DFT results

According to rSCAN, the silver antimonide AgSb [No. 51] has a refractive index at 193 nm of 0.929 and an extinction coefficient at 193 nm of 1.891.